Simulation summary

formula	case	theory	remark	result
*CHCHCO → *CCHCO + *H over Rh(111)	-	optB88-vdW//rev-vdW-DF2	the same calculation in rev-vdW-DF2 missed its lab check	reaction barrier measured from the adsorbed reactant 0.58 eV
hydrogenated a-SiCN containing 39 atom % H (Si₃₆N₂₂C₂₈H₅₄ supercell)	reaction Si-CH3 + HF → Si-F + CH4 of one molecule with one Si-CH3 bond, in the product state for a single 1.86 Å bond selected for its low transition-state energy, attacked Si coordinated by 2 N and 2 C, leaving C by 3 H and 1 Si at 110°, 111° and 112° to that bond	r2SCAN+rVV10	the glass is a bond-switching model	interatomic distance from the attacked Si center to the F of the reacting molecule 1.61 Å
molecular O₂ interstitial defect in amorphous InZnO (In/Zn = 5/1)	at a site beside a void where it rests at charge 0 as a triplet O2 molecule, with O bonded to In at 2.64 Å, and O bonded to In at 2.47 Å	DD-PBE0	a learned potential made the glass; not checked against measurements, and a related check on crystals missed; one site in one model; includes a lasting rearrangement of the glass	correlation energy U 0.67 eV
TiCl₄ on Ge(100)-(2×1) with each dimer atom capped by a single Cl	non-dissociative adsorption, θ = 0.78 nm⁻²	rev-vdW-DF2//r2SCAN+rVV10	not checked against measurements	ΔE_ads (negative means binding) -0.26 eV
hydroxylated α-Al₂O₃(0001) with a bridging OH density of 15.3 nm⁻²	band of the rock of SiH2 bonded to Cl and O (mixed with the twist of SiH2 bonded to Cl and O; one mode per cell) at the reacting site after the step O-H* + SiH2Cl2 → O-SiH2Cl* + HCl, simulation cell of 1.4 nm²	PBEsol	such values missed their lab check in r2SCAN+rVV10; the product may have lower forms	harmonic normal-mode frequency 652 1/cm
N adatom on NH₂/H-terminated Si(100)-(2×1) (one of each per dimer, all NH₂ on the same side of the row)	surface coverage 0.85 /nm²	r2SCAN+rVV10	the gap nearly closes, so it's sensitive to the cell and method; a bond of the surface opens	Q_Bader(adsorbate), net -2.08 e; ΔE_vac on adsorption 0.13 eV; magnitude of the net Hirshfeld spin moment on the adsorbate 0.26 μB
the gas-phase reaction Hf(NMe2)3(StBu) → Hf(NMe2)3(SH) + Me2C=CH2	-	transition-state theory on ωB97M-V//PBE0-D3(BJ)	not checked against measurements	decadic logarithm of k∞ in s⁻¹ at a temperature of 200 °C -10.4; decadic logarithm of k∞ in s⁻¹ at a temperature of 300 °C -6.1; decadic logarithm of k∞ in s⁻¹ at a temperature of 400 °C -3.0
Cl–Ca pair (neutral atoms, isolated)	state: lowest found, energy reference: free atoms	scalar-relativistic MP2	not checked against measurements	V(r = 0.15 Å) 11746.0 eV; V(r = 0.2 Å) 6745.5 eV; V(r = 0.25 Å) 4316.4 eV; V(r = 0.3 Å) 2941.4 eV; V(r = 0.35 Å) 2018.9 eV; V(r = 0.4 Å) 1431.4 eV
wurtzite-type ZnO with sodium substituted on 8.33% and yttrium on 8.33% of the cation sites	stress-free, Zn₄₀Na₄Y₄O₄₈ SQS supercell, one configuration	LDA	not checked against measurements	open-circuit LA velocity along c, v_L^D 5.92 km s⁻¹
bare C54-TiSi2(001)	tricarbonyl(trimethylenemethane)ruthenium adsorbed on a full inhibitor layer of aniline (bound by aniline → C6H6N* + H*; 4.5 per nm²), less one molecule per cell,, 1.57 nm² cell, gas at 10 Pa	transition-state theory on optB88-vdW//r2SCAN+rVV10	not checked against measurements; the slab has a lower form; with estimated vibrations	log10 of the equilibrium site occupancy (fraction of sites) by the intact molecule at 250 °C, neglecting reactions -6.5
free-standing (110)-oriented film of polar orthorhombic HfO₂ (Pmn21, 5 cation layers thick)	O exchanged for NH on both surfaces at 2 per 47 Å² each, indexed to lattice parameters 3.4, 5.1 and 3.8 Å	r2SCAN+rVV10	not checked against measurements	surface formation energy (mean of both faces, relative to the crystal and free NH3 and H2O at 0 K) 2.4 J/m²; energy measured from bulk monoclinic (P21/c) and reservoirs of free NH₃ and H₂O at 0 K 805.0 meV per cation; energy of the uncleaved crystal above the bulk monoclinic phase (space group P21/c) 109.9 meV per cation; reaction energy relative to the bare film per O replaced by NH, with NH₃ consumed and H₂O released (negative if favorable) 1.060 eV
NH₃ on unpassivated Cu₂O(111)	non-dissociative adsorption, θ = 0.81 nm⁻²	rev-vdW-DF2//r2SCAN+rVV10	-	ΔE_ads (negative means binding) -1.51 eV